## Ba2Ag5Zn5 [Amm2]
r2SCAN+rVV10 results
volume: 21 Å³ per atom

## alpha-quartz GeO2 [P3121]
r2SCAN meta-GGA results
calculated band gap: 4.2 eV
observed: band gap = 6.6 eV (hexagonal, quartz type)